First-principles data

According to B3LYP-D4/C-PCM with no outer waters, [SbF(OH)3]⁻(aq) (seesaw-shaped, spin multiplicity 1) has a O-H bond length of the most positive H of 0.972 Å, a zero-point energy of 103.3 kJ/mol and a coordination number of Sb of 4.
At the ωB97M-V/SMD//B3LYP-D4 level, the second intermediate for Si-N bond breaking in wet etching of silicon nitride by aqueous HF2⁻ (cluster model Si(NH2)2(OH)-NH2) (3 further explicit waters, etchant at 1 mol/L, associative path; at this point: adduct) shows a Si-N Wiberg bond order (bond to the leaving group) of 0.42, an intrinsic atomic orbital charge on the central Si of 1.81 e, an intrinsic atomic orbital charge on the leaving N of -0.78 e and a Si-F Wiberg bond order (new bond) of 0.49.
At the r²SCAN on r²SCAN+rVV10 geometries level, a surface Ru atom (bonded to 9 Ru, and to C of the adsorbate; 0.1 Å above the adsorbate-free surface's top heavy atom) beside the adsorbed product of the step Me* → CH2* + H* (earlier: Me is adsorbed alone) on clean Ru(0001) surface (areal coverage of 0.99 per square nanometer) (remark: the product may have lower forms) shows a Bader charge of Ru (ground state) of 0.10 e and a Bader charge of Ru (with the core hole, counting its charge) of -0.22 e.
According to ωB97M-V//r²SCAN+rVV10, Si(NCO)4 adsorbed on amorphous SiO2 surface with an OH density of 4.1 nm⁻² (1.45 nm² supercell) (remark: not checked against measurements; one patch of a glass that a learned potential made; the reference surface relaxed to a lower form; the slab has a lower form) has a molecular adsorption energy (negative if bound) of -1.20 eV.
At the r²SCAN+rVV10 on rescaled rev-vdW-DF2 geometries level, subsurface interstitial H under the Ru/Si-terminated CsCl-type RuSi(110) surface (1.4 H/nm², most stable site at depth ≤ 2.15 Å) (remark: the same calculation in rev-vdW-DF2 missed its lab check on pure metals) shows an absorption energy (H taken from gaseous ½ H2, negative if exothermic) of 0.91 eV and an energy relative to H on the surface of 1.19 eV.
At the ωB97X-D3(BJ) level, gaseous ZnEt(OMe)⁻ (doublet, anion of: ethyl(methoxo)zinc) (remark: the ion is at best metastable) shows a zero-point energy of 2.811 eV.
At the RPBE//rev-vdW-DF2 level, the reaction CN* → C* + N* on Al/Ni-terminated NiAl(110) (remark: not checked against measurements) shows a reaction energy (each species adsorbed separately) of 0.37 eV.
At the r²SCAN+rVV10 level, wurtzite GaN with 25% Be and 25% Si on the cation sublattice (stress-free, Ga24Be12Si12N48 SQS supercell, one configuration, monodomain) shows a clamped-ion piezoelectric constant e33 of -0.77 C/m², an internal-strain part of the piezoelectric constant e33 of 1.31 C/m² and a clamped-ion elastic constant C33 of 536 GPa.
According to LAK on r²SCAN geometries, an In atom (bonded to 6 O; to 7 O without the defect; 3.85 Å from the defect) at an O vacancy (charge +2; the missing O was bonded to 2 In and 1 Ga; nearest metals Ga at 1.9 Å, In at 2.2 Å, In at 2.2 Å, In at 3.4 Å and In at 3.8 Å) in amorphous In-Ga-Zn oxide (In:Ga:Zn = 3:1:1) (remark: such values missed their lab check, which had only other elements; a learned potential made the glass; includes a lasting rearrangement of the glass) has a quadrupole coupling C_Q of ¹¹⁵In of -354 MHz.
According to ωB97M-V/SMD//B3LYP-D4, the third intermediate in the aqueous cleavage of the Si-O bond of SiF3-OSO2OH (a cluster model of SiO2 in sulfuric acid) by acid hydrolysis with H3O⁺ (3 further explicit waters, etchant at 1 mol/L, associative path; at this point: adduct) has a Si-O Wiberg bond order (bond to the leaving group) of 0.44, an intrinsic atomic orbital charge on the central Si of 2.04 e and an intrinsic atomic orbital charge on the leaving O of -0.93 e.
At the PBEsol level, polar orthorhombic (Pca21) ZrO2 with Y on 6.25% of the cation sites and Nb on 6.25% of the cation sites (fully relaxed, one Zr28Y2Nb2O64 special quasirandom structure (SQS), single-domain, x_1 along the long axis and x_3 along P, with P referenced to fluorite) (remark: not checked against measurements) shows an elastic constant C11 of 349 GPa, an elastic constant C22 of 367 GPa, an elastic constant C33 of 354 GPa, an elastic constant C23 of 123 GPa, an elastic constant C13 of 108 GPa and an elastic constant C12 of 139 GPa.
According to LDA, wurtzite ZnO with 4.17% Na and 4.17% In on the cation sublattice (relaxed lattice parameters and positions (zero stress), one Zn44Na2In2O48 SQS, no configurational averaging) (remark: the same calculation in HSE06 missed its lab check) has a calculated band gap (counting any defect levels) of 0.69 eV.
According to PBEsol, Al at an interstitial site (Al_i) in zinc blende GeSi (ordered structure, +1 charge state) (remark: from a small supercell, whose images affect the defect strongly) has a distance from Al to Si (the 4 nearest Si) of 2.51 Å, a stretching force constant between Al and Si (the 4 nearest Si) of 4.5 eV/Å², a distance from Al to Ge (the 6 nearest Ge) of 2.84 Å and a stretching force constant between Al and Ge (the 6 nearest Ge) of 1.9 eV/Å².
According to PBEsol, beta-LiPb (remark: not checked against measurements; the phonons aren't converged; the lattice has imaginary phonons at 295 K in one or more functionals) has a product ρλ of resistivity and mean free path (constant mean free path) of 8.31 ×10⁻¹⁶ Ω m².
According to LAK on r²SCAN geometries, an O atom (bonded to 2 In and 1 Zn at 1.94 to 2.20 Å) in amorphous In-Ga-Zn-O (In:Ga:Zn = 3:1:2) (pristine, quenched model 3) (remark: such values missed their lab check; a learned potential made the glass) has a quadrupole coupling C_Q of ¹⁷O of 3.19 MHz.
At the RPA+rSE@PBEsol//r²SCAN+rVV10 level, aniline adsorbed on bare β-Si3N4(0001) (undissociated, 0.67 molecules/nm²) (remark: not checked against measurements; the surface is metastable, as it has a lower form) shows an adsorption energy (negative if bound) of -4.17 eV.
According to PBEsol ΔSCF on r²SCAN geometries, F on As's site in zinc-blende GaAs in F-43m (charge +2, atom: As with 4 Ga at 2.39 to 2.49 Å, 4.7 Å from the defect) (remark: such values missed their lab check; one k-point can split like atoms by about 0.3 eV) has a core-level As 3d binding-energy shift (relative to the perfect crystal) of 0.53 eV.
According to r²SCAN with semicore states, a Ga atom (bonded to 4 O at 1.85 to 1.87 Å) in amorphous In-Ga-Zn-O (In:Ga:Zn = 1:2:1) (pristine, quenched model 4) (remark: such values missed their lab check; a learned potential made the glass) has a quadrupole coupling C_Q of ⁷¹Ga of 9.4 MHz.
According to PBEsol, TiSi2 in Fddd (C54 structure, axes b < a < c, in shear on (001) along [100], other stresses relaxed) has a true shear stress (at 21% shear strain) of 14.8 GPa, a true shear stress (at 24.5% shear strain) of 15.4 GPa, a true shear stress (at 26.2% shear strain) of 15.1 GPa and a true shear stress (at 28% shear strain) of 14.6 GPa.
At the RPBE//rev-vdW-DF2 level, on Mo(110), the step Mo((CH3)3CN)(a) → Mo(a) + (CH3)3CN(a) (remark: a bond is so stretched that an adsorbate may be little more than its pieces; a ligand is bound by another atom than usual; the saddle has no imaginary mode on a rigid slab; the barrier may be far too high, as the path may not begin at the reactant's lowest pose) shows an activation barrier from the adsorbed reactant of 0.61 eV.
At the rev-vdW-DF2 level, an ordered monolayer of the thiol C11H24OS (R-SH → RS* + H*, R = 11-hydroxyundecyl, H* on a surface anion) on clean Cu2O(111) (4.84 molecules/nm², 3 per cell) (remark: a non-stoichiometric surface may be more stable; the molecules pull a cation off the surface, and may etch it) shows a number of gauche bonds in the tails of 0 per cell, a mean number of bonds to the surface of 2 per molecule and a mean bond length from the molecule's S to the surface's Cu of 2.17 Å.
According to PBEsol ΔSCF on r²SCAN geometries, P on O's site in β-Ga2O3 in C2/m (charge +1, on the O site with 3 Ga at 1.84 to 1.94 Å, atom: Ga with 5 O at 1.87 to 2.38 Å and 1 P at 2.24 Å, 2.2 Å from the defect) (remark: such values missed their lab check, which had only other elements) has a core-level Ga 2p binding-energy shift (relative to the same site in the perfect crystal) of 0.26 eV and a core-level Ga 2p binding-energy shift (relative to the mean over Ga's sites in the perfect crystal) of 0.20 eV.
According to HSE06, Cr substituting for Si (Cr_Si) in 4H-CSi in P63mc (4H polytype, charge -2, spin 2, on the quasi-cubic site of Si, about C3v symmetry, nucleus: C with 4 Si at 1.86 to 1.90 Å, 4.78 Å from the atom with the most spin, mean of 6 alike) has an isotropic ¹³C hyperfine coupling a of 3.53 MHz, an axial ¹³C hyperfine coupling b (A∥ = a + 2b) of 0.37 MHz, a net spin on the atom (in its Voronoi cell) of 0.010 electrons, a net s spin on the atom (in its PAW sphere) of 0.002 electrons and a net p spin on the atom (in its PAW sphere) of 0.004 electrons.
According to rev-vdW-DF2, SiI2CH2CHCH2_ads → SiICH2CHCH2_ads + I_ads on silicon-terminated CoSi2(111) has a Si-I distance in the transition state (breaking bond) of 2.81 Å, a magnitude of the transition state's imaginary frequency (rigid slab) of 20 cm-1, a net Bader charge on the adsorbate in the transition state of -0.93 e and a zero-point correction to the forward barrier of -0.02 eV.
According to PBEsol on HSE06 geometries, a Ga vacancy with added H (charge +1; spin moment 1 μB; 2.8 Å into the amorphous InGaZnO4 from the interface; nearest its centre are H at 0.7 Å, O at 1.5 Å and O at 1.9 Å) in a stack of bilayer of a-SiO2 on top of a-InGaZnO4 (remark: atoms' shifts narrowly missed their lab check; one small model of the interface; includes a wider rearrangement of the stack) has an initial-state O 1s binding-energy shift caused by the defect (one atom 3.5 Å from the defect's centre, the 2nd highest in value of 3 sorts there) of 0.14 eV, an initial-state O 1s binding-energy shift caused by the defect (one atom 3.5 Å from the defect's centre, the highest in value of 3 sorts there) of 0.21 eV, an initial-state O 1s binding-energy shift caused by the defect (one atom 3.6 Å from the defect's centre, the lower in value of 2 sorts there) of 0.06 eV, an initial-state O 1s binding-energy shift caused by the defect (one atom 3.6 Å from the defect's centre, the higher in value of 2 sorts there) of 0.45 eV, an initial-state Ga 2p binding-energy shift caused by the defect (one atom 3.7 Å from the defect's centre) of 0.56 eV and an initial-state O 1s binding-energy shift caused by the defect (one atom 3.9 Å from the defect's centre) of 0.21 eV.
At the rev-vdW-DF2//r²SCAN+rVV10 level, mixed H/F-terminated Si(110), made from the one-H-per-top-Si-atom surface by replacing 7.2 H per nm² with F (1.25 nm² surface cell) (remark: r2SCAN+rVV10 missed its lab check on level shifts) shows a shift of the vacuum level from the unmodified surface (against the potential deep in the slab) of 1.25 eV.
At the LDA level, polar orthorhombic (Pca21) Hf0.5Zr0.5O2 with Al on 6.25% of the cation sites, compensating vacancies on 1.56% of the O sites and uncompensated vacancies on 3.12% of the O sites (stress-free, one quasi-random Hf15Zr15Al2O61 cell, single domain, axis 1 the long one and 3 along the polarization as counted from fluorite) (remark: not checked against measurements) shows a piezoelectric constant d33,f of a clamped film (along c) of -3.73 pm/V.
According to r²SCAN+rVV10, (In, W) co-doped anatase TiO2 (2 In_Ti + 1 W_Ti in 8 f.u.) (lowest in energy of the arrangements tried, cell shape and volume relaxed, space group P1) (remark: not checked against measurements) has a calculated band gap of 2.59 eV.
According to r²SCAN+rVV10, a polar o-phase (Pca21) HfO2 (010) film with 6 layers of metal ions and vacuum on both sides (polar axis: c, biaxial strain: -3%, adsorbates: none) (remark: not checked against measurements) has a spacing between cation layers 1 and 2 (counted from the surface, mean of both faces) of 2.635 Å, a spacing between cation layers 2 and 3 (counted from the surface, mean of both faces) of 2.732 Å and a spacing between cation layers 3 and 4 (counted from the surface, mean of both faces) of 2.395 Å.
At the r²SCAN level, an O atom (neighbours Ga at 1.88 Å (which has 4 O), In at 2.18 Å (6 O), In at 2.26 Å (5 O), In at 2.29 Å (5 O); 2.72 Å from the defect) at an O vacancy (charge 0; the missing O was bonded to 2 In and 2 Zn; nearest metals Zn at 1.5 Å, Zn at 1.9 Å, In at 1.9 Å, In at 2.4 Å and Ga at 3.5 Å) in amorphous InGaZnO4 (cooled at 270 K/ps) (remark: such values missed their lab check; a learned potential made the glass) shows a quadrupole coupling C_Q of ¹⁷O of 2.94 MHz and a field-gradient asymmetry η of 0.54.
At the r²SCAN+rVV10 level, polar o-ZrO2 with 3.12% of the cations replaced by Sr and 1.56% of the O sites left vacant as compensation ((111) film, equibiaxial strain -2%, one SQS realization, cell contents Zr31SrO63) (remark: not checked against measurements) shows a mean static permittivity (at fixed strain) of 24.2, a static permittivity normal to the film (at fixed strain) of 25.8, a mean optical permittivity of 5.01, a static permittivity along the long axis a (at fixed strain) of 20.5, a static permittivity along b (at fixed strain) of 24.5 and a static permittivity along the polar axis c (at fixed strain) of 27.6.
At the B2GP-PLYP-D3(BJ)//ωB97X-D3(BJ) level, the unimolecular decomposition of CH3CHF2(g) to CH3CHF(g) and F(g) (parent molecule: 1,1-difluoroethane) (remark: not checked against measurements) shows a bond dissociation energy at 0 K of 5.07 eV.